the Si(OH)3-OSi(NH2)3 + HF2⁻ reaction in water (Si–O cleavage, silicon oxynitride cluster model) (extra explicit waters: 3, etchant: 1 M, mechanism: associative) was studied in LC-ωPBE-D3(BJ)/SMD//B3LYP-D4 (remark: this method missed its lab check; the change with temperature is unreliable), where its common logarithm of the transition-state theory (TST) rate per bond per second in 1 molar etchant at 80 °C equals 5.7.
the aqueous reaction Si(NH2)(OH)2-NH2 + H2F3⁻ (Si–N scission, SiN_x cluster model) (extra explicit waters: 3, etchant: 1 M, mechanism: associative) was studied in ωB97M-V/SMD//B3LYP-D4 (remark: this method missed its lab check; ωB97M-V's Si-N barriers are far below those from measured etch rates), where its Gibbs free energy barrier at 25 °C (largest rise from the reactants or any preceding minimum) equals 32.9 kJ mol⁻¹, its common logarithm of the transition-state theory (TST) rate per bond per second in 1 molar etchant at 25 °C equals 7.0 and its common logarithm of the per-bond second-order rate constant k_2 in L mol⁻¹ s⁻¹ (Eyring theory, 25 °C, infinite dilution) equals 9.7.
thermal ALD of Rh on Rh(100) using sequential exposures to Rh(acac)(CO)2, O3 and H2 (doses: 10 Pa for 2 s then 100 Pa for 10 s then 100 Pa for 10 s, with 5 s purges, acac: acetylacetonate) was studied in a mean-field microkinetic model on rev-vdW-DF2 (worse than guessing on published processes) (remark: this model missed its lab check; the model has no sink for the precursor's carbon, so any that stays limits growth; no sign that the precursor is stable; saturation is unsure, as dense layers rebuild the surface; the precursor may go on decomposing, so the real window may end far lower; the film may be impure), where its maximum deposition temperature within the ALD window, scanned from 50 to 400 °C equals 400 °C.
An ordered monolayer of the thiol C6HF5S (R-SH → RS* + H*, R = pentafluorophenyl, H* on a surface anion) on ZrO2(-111) (monoclinic, clean surface) was studied in optB88-vdW on rev-vdW-DF2 geometries (remark: this kind of calculation missed its lab check), where its energetically most favourable coverage on a per-molecule basis, of 2.25 and 3.38 equals 2.25 molecules/nm².
The point defect Mg_i in wurtzite zinc oxide (charge state +2) was studied in r²SCAN (remark: rough, as an atom is too loosely held to be harmonic), where its k_stretch(Mg–O) for the nearest O equals 7.2 eV/Å², its radial force constant k_r between Mg and each of the 2nd to 3rd closest neighbouring O atoms equals 2.3 eV/Å², its Mg–O stretching force constant for the 4th to 5th nearest O atoms equals 0.4 eV/Å², its bond-stretching force constant k between Mg and its 6th closest O atom equals -1.5 eV/Å², its Mg–Zn stretching force constant for the 2 nearest Zn neighbors equals 4.9 eV/Å² and its spring constant for stretching between magnesium and the 3rd closest zinc atom equals 4.6 eV/Å².
Within r²SCAN, a Zn atom (bonded to 4 O; 3.18 Å from the defect) at interstitial H (charge -1; as a hydroxyl; nearest metals Zn at 2.3 Å, Zn at 2.4 Å, Zn at 2.7 Å, In at 2.7 Å and In at 3.0 Å) in amorphous oxide of In and Zn in the atomic ratio 2:1 (remark: such values missed their lab check; a learned potential made the glass; it may ionize in a larger cell; metals trap two of the electrons, and in HSE06 such forms are almost never as stable as charge +1) is found to have an electric quadrupole interaction constant C_Q(⁶⁷Zn) of 13.0 MHz and a η (EFG) of 0.79.
Within LAK on r2SCAN geometries, an O atom (neighbours Ga at 1.87 Å (which has 4 O), Ga at 1.88 Å (4 O), In at 2.16 Å (5 O); 2.72 Å from the defect) at an O vacancy (charge +2; the missing O was bonded to 2 In and 1 Ga; nearest metals In at 2.2 Å, Ga at 2.8 Å, In at 3.0 Å, Zn at 3.2 Å and Ga at 3.3 Å) in amorphous In-Ga-Zn oxide (In:Ga:Zn = 1:3:2) (remark: such values missed their lab check; a learned potential made the glass) is found to have an electric quadrupole coupling constant C_Q of the O-17 nucleus of 6.21 MHz and a η (EFG) of 0.18.
Within r²SCAN, a (3 1 1) slab of cubic carbon in Fd-3m (18.2 Å slab model cut between planes separated by 0.80 Å, atomic positions optimized in a (1×1) cell) is found to have a vacuum work function of 5.80 eV. As measured, C (diamond, Fd-3m) has a work function of 4.8 eV (photoelectric).
An In atom (with a share of the trapped electrons; neighbours O at 2.11, 2.21, 2.21 and 2.57 Å; nearest metal Zn at 2.55 Å; 3.24 Å from the defect) at interstitial H (charge -1; as a hydroxyl; nearest metals Zn at 2.4 Å, Zn at 2.4 Å, Zn at 2.7 Å, Zn at 2.7 Å and Zn at 3.0 Å) in amorphous oxide of In and Zn in the atomic ratio 1:5 was studied in r²SCAN (remark: a learned potential made the glass; it may ionize in a larger cell; metals trap two of the electrons, and in HSE06 such forms are almost never as stable as charge +1; includes a lasting rearrangement of the glass), where its increase in s-electron count within the atomic sphere relative to the same atom without the defect equals 0.19.
a free-standing (101) film of 6 cation layers cut from anatase (I41/amd) TiO2 (2×1 cell, bare, doped with 1 La for Ti and 1 F for O per 39 Å² cell, dopants in the outermost cation layer) was studied in r2SCAN+rVV10 (remark: not checked against measurements), where its solution energy (taking up hexagonal La2O3 and HF and giving off rutile TiO2 and H2O) equals -0.857 eV per La and its Δ(E_vac,near − E_vac,far) on doping (faces near to and far from the dopants) equals -2.03 eV.
The (C_O–Ca_Ga) defect complex in β-gallium oxide in C2/m (charge 0, spin 1/2, on the O site with 3 Ga at a mean 1.91 Å and the Ga site with 6 O at a mean 2.00 Å, about C1 symmetry, nucleus: Ca with 5 O at 2.16 to 2.34 Å and 1 C at 2.58 Å, part of the defect, 2.58 Å from the atom with the most spin) was studied in HSE, where its eQV_zz/h for ⁴³Ca equals -5.40 MHz, its quadrupole asymmetry parameter equals 0.34, its net unpaired spin inside the atomic Voronoi polyhedron equals 0.039 electrons, its integrated s spin density inside the atomic PAW sphere equals 0.008 electrons, its PAW-sphere p spin population of the atom equals 0.004 electrons and its d contribution to the site's PAW-sphere spin magnetisation equals 0.015 electrons.
Within r²SCAN, Mo diffusing by the vacancy mechanism in orthorhombic iridium monosilicide in Pnma (replacing iridium, paired with an iridium vacancy, b the shortest and c the longest axis) (remark: not checked against measurements; an upper bound; activation energies built on it missed their lab check) is found to have an activation energy for migration in the [010] direction of 2.81 eV, an upper-bound migration barrier for diffusion in the (100) plane of 3.23 eV, an upper bound on the barrier to 3D long-range migration, E_m of 3.28 eV and an E_saddle,max (solute hops) − E_min (solute–vacancy pair) of 2.64 eV.
the reaction AlCpI* → AlI* + (Cp)* on Al-terminated NiAl(100) was studied in rev-vdW-DF2 (remark: the barrier may be far too high, as the path may not begin at the reactant's lowest pose; further bonds break past the saddle), where its transition-state Al–C bond length for the bond being broken equals 2.63 Å, its magnitude of the imaginary vibrational wavenumber at the saddle point, slab kept rigid equals 12 cm⁻¹, its transition-state net Bader charge of the adsorbate equals -2.43 e and its ZPVE correction to the forward barrier height equals 0.01 eV.
Within harmonic transition-state theory on RPBE//rev-vdW-DF2, the reaction Me-amd* → CH3NC(CH3)NCH2* + H* on Al-terminated Ni2Al3(10-11) (Me-amd: N,N'-dimethylacetamidinate) is found to have a log10 of the forward rate constant in s⁻¹ at 200 °C of -4.6, a log10 of the forward rate constant in s⁻¹ at 300 °C of -1.8, a log10 of the forward rate constant in s⁻¹ at 400 °C of 0.1 and a log₁₀(k_−1/s⁻¹), reverse step, per site with θ = 1 for each reacting adsorbate, T = 300 °C of -3.4.
Within harmonic transition-state theory on rev-vdW-DF2, SiH2I2(ads) → SiH2I(ads) + I(ads) on NiSi2(111) (Si termination, Cl precoverage 7.8 nm⁻²) (cell cross-section 1.15 nm^2) (remark: this method missed its lab check on clean surfaces' barriers; the barrier may be too high, as the path starts above the reactants' lowest state; the surface itself rearranges; the layer rearranges into a higher form than its reference, and a lower one may exist) is found to have a log10 of the forward rate constant in s⁻¹ at 200 °C of -17.5, a log10 of the forward rate constant in s⁻¹ at 300 °C of -12.4, a log10 of the forward rate constant in s⁻¹ at 400 °C of -8.8 and a log10 of the reactive sticking probability at 300 °C, assuming no blocking by the layer of -26.7.
Within harmonic transition-state theory on RPBE//rev-vdW-DF2, the elementary step HCOOH* + F* ⟶ HCOO* + HF* on F-precovered Mo(321) at 10.8 F per nm² (cell cross-section 1.11 nm^2) is found to have a log₁₀(k_1/s⁻¹), forward step, per site with θ = 1 for each adsorbed reactant, T = 200 °C of 0.5, a log₁₀(k_1/s⁻¹), forward step, per site with θ = 1 for each adsorbed reactant, T = 300 °C of 2.4, a log₁₀(k_1/s⁻¹), forward step, per site with θ = 1 for each adsorbed reactant, T = 400 °C of 3.9 and a log₁₀(k_−1/s⁻¹), reverse step, per site with θ = 1 for each reacting adsorbate, T = 300 °C of 2.0.
An O atom (bonded to 3 In and 1 Zn; 3.51 Å from the defect) at an O vacancy holding two H (charge +2; as one H on metal and a hydroxyl; the missing O was bonded to 3 In and 1 Zn; nearest metals Zn at 1.9 Å, In at 2.1 Å, In at 2.2 Å, Ga at 3.7 Å and In at 3.8 Å) in amorphous 2:1:2 indium-gallium-zinc oxide was studied in LAK on r2SCAN geometries (remark: such values missed their lab check; a learned potential made the glass), where its electric quadrupole coupling constant C_Q of the O-17 nucleus equals -2.21 MHz.
the first transition state in the aqueous cleavage of the Si-B bond of SiH2(OH)-BH3⁻ (a cluster model of boron-doped silicon) by water (helped by NH3) (3 further explicit waters, etchant at 1 mol/L, direct path with no adduct; at this point: 2 H transfers) was studied in B3LYP-D4/C-PCM, where its Si–B distance to the leaving group equals 2.016 Å and its imaginary-mode frequency ν_i (magnitude) equals 487 cm⁻¹.
Within r2SCAN on r2SCAN+rVV10 geometries, a surface Ti atom (bonded to 8 Si, and to Cl of the adsorbate; 0.1 Å above the adsorbate-free surface's top heavy atom; one of 2 alike) beside intact adsorbed WCl5 on bare C54-TiSi2(001) (coverage 0.64 per nm²) (remark: the thin slab distorts; the surface is metastable, as it has a lower form; at best metastable, as a reacted form is lower) is found to have a ground-state QTAIM charge of Ti of 1.31 e and a net Bader charge of the core-ionized titanium atom, core-hole charge included of 0.92 e.
Within RPBE, one Al adatom on the Ir(111) surface biaxially compressed by 1.5% (remark: the same calculation in r2SCAN+rVV10 missed its lab check on metal adatoms) is found to have an E_ad, free-atom reference (negative for exothermic adsorption) of -3.821 eV.
A surface Pd atom (bonded to H and 9 Pd, and to Ge of the adsorbate; 0.1 Å above the adsorbate-free surface's top heavy atom; one of 3 alike) beside reacted GeH4 (split into GeH (on Pd) and 3 × H (on Pd)) on clean Pd(111) surface (surface coverage 0.95 nm⁻²) was studied in r2SCAN on r2SCAN+rVV10 geometries (remark: other products may be lower), where its ground-state QTAIM charge of Pd equals -0.11 e and its net Bader charge of the core-ionized palladium atom, core-hole charge included equals 0.10 e.
the reaction Pt(CH3)2(CO)2* → Pt(CH3)(CO)2* + CH3* on Si-terminated PtSi(011) (axes b < a < c) precovered with 5.7 Cl per nm² (1.58 nm² cell) was studied in optB88-vdW//rev-vdW-DF2 (remark: the same calculation in rev-vdW-DF2 missed its lab check on clean surfaces' barriers; the surface itself rearranges), where its activation energy (E_a) relative to the adsorbed reactant state equals 1.86 eV.
Within DD-PBE0 on HSE06 geometries, the (La_Al–O_i) defect complex in α-alumina (charge +1, spin 1/2, about C1 symmetry, nucleus: O with 4 Al at 1.86 to 2.02 Å, 2.34 Å from the atom with the most spin) is found to have a ¹⁷O Fermi contact term of -21.8 MHz, a ¹⁷O anisotropic HFCC A_aniso (A∥ = A_iso + 2A_aniso) of -14.5 MHz, an e²qQ/h for ¹⁷O of 2.06 MHz and a net unpaired spin inside the atomic Voronoi polyhedron of 0.080 electrons.
Within r²SCAN, an O atom (bonded to 2 Ga and 1 Zn; 3.02 Å from the defect) (the higher in shift of 2 such) at an O vacancy holding two H (charge 0; as two H on metals; the missing O was bonded to 2 Ga and 1 Zn; nearest metals Ga at 1.8 Å, Ga at 2.1 Å, Zn at 2.1 Å, Ga at 3.5 Å and Zn at 3.7 Å) in amorphous oxide of Ga and Zn in the atomic ratio 1:1 (remark: not checked against measurements; a learned potential made the glass; with the core hole its sign may differ) is found to have an O 1s XPS binding energy shift (initial-state approximation) referenced to the mean of all O sites in the defect-free film of 0.25 eV and an initial-state ΔBE(O 1s) vs. the same atom without the defect of 0.07 eV.
Within r2SCAN+rVV10, a Ga dangling bond (backed by three As) near the interface of Al2O3 on In0.5Ga0.5As(110) (1.2 Å into the In0.5Ga0.5As from interface 1, the upper (110) face of In0.5Ga0.5As against Al2O3, total charge 0, reaction: Ga• + H2 → Ga-H + H) (remark: one path at one site in one model; the released atom ends up bonded, not free; not checked against measurements) is found to have an E_IS − E(DB⁰) − E(H2, gas) of 0.10 eV and a TS energy referenced to the separated reactants, neutral dangling bond and gas-phase H2 of 0.69 eV.
Within optB88-vdW//rev-vdW-DF2, the reaction HCHO* → CH2* + O* on Ru(0001) precovered with 1.3 DMBD per nm² (1.59 nm² cell, dmbd: 2,3-dimethylbutadiene) (remark: the same calculation in rev-vdW-DF2 missed its lab check on clean surfaces' barriers; any barrier to entering the layer is left out) is found to have a transition-state level on the energy profile, with the gas-phase reactant as zero of -0.59 eV.
P on In's site in zinc-blende InP in F-43m (net spin 1 μB at charge +1 and 0 μB at charge 0, in a metastable form at charge 0) was studied in HSE (remark: such values missed their lab check), where its relaxation energy in charge state +1, from the equilibrium geometry of charge state 0 equals 0.22 eV, its electron–phonon coupling strength (Huang–Rhys factor) in charge state +1, from the geometry of charge state 0 equals 17, its effective phonon energy at charge +1, +1/0 configuration coordinate equals 12 meV, its relaxation energy in charge state 0, from the equilibrium geometry of charge state +1 equals 0.22 eV, its electron–phonon coupling strength (Huang–Rhys factor) in charge state 0, from the geometry of charge state +1 equals 15 and its effective phonon energy at charge 0, +1/0 configuration coordinate equals 13 meV.
Within LAK on r2SCAN geometries, an O atom (bonded to 1 In, 2 Ga and 1 Zn at 1.83 to 2.40 Å) in amorphous 2:1:3 indium-gallium-zinc oxide (quenched structure 6, no defects) (remark: such values missed their lab check; a learned potential made the glass) is found to have an electric quadrupole coupling constant C_Q of the O-17 nucleus of 3.03 MHz.
Within r2SCAN on HSE06 geometries, the (As_N–Mn_Ga) defect complex in wurtzite gallium nitride in P63mc (charge 0, spin 2, about C3v symmetry, nucleus: Ga with 3 N at 1.93 to 1.94 Å and 1 As at 2.30 Å, 3.86 Å from the atom with the most spin, mean of 3 alike) is found to have a ⁶⁹Ga quadrupole coupling constant of 7.62 MHz and a net unpaired spin inside the atomic Voronoi polyhedron of 0.006 electrons.
Within r2SCAN+rVV10, the reaction NMe2* → MeN=CH2* + H* (ligand's decomposition on a metal; following HNMe2 → NMe2* + H) on clean Ta(110) (periodic surface cell, 1.23 nm²) (remark: other bonds change too; the starting surface has a lower form) is found to have a zero-point correction to ΔE_rxn of -0.21 eV.
the reaction Ni(tmeda)Cl2(g) + CH3CH(CH3)OH(g) → Ni(s) + tmeda(g) + CH3C(CH3)O(g) + 2 HCl(g) (tmeda: tetramethylethylenediamine) was studied in r2SCAN+rVV10//rev-vdW-DF2 (remark: this method missed its lab check, putting depositions too far uphill), where its ZPE-uncorrected reaction energy (electronic energies only) equals 2.27 eV, its Gibbs free energy change at 200 °C for gaseous reactants and products each at 1 bar equals 0.33 eV, its Gibbs free energy change at 300 °C for gaseous reactants and products each at 1 bar equals 0.00 eV and its Gibbs free energy change at 400 °C for gaseous reactants and products each at 1 bar equals -0.33 eV.
the reaction SiH2Cl2* → SiHCl2* + H* on Ni/Si-terminated NiSi(111) precovered with 1.9 (Cp) per nm² (1.54 nm² cell) was studied in optB88-vdW//rev-vdW-DF2 (remark: the same calculation in rev-vdW-DF2 missed its lab check on clean surfaces' barriers; an adsorbed state may be short-lived; getting through the layer probably has a higher barrier; no saddle, as the path falls straight to the products), where its energy barrier of the proposed pathway from the adsorbed reactant equals 0.09 eV.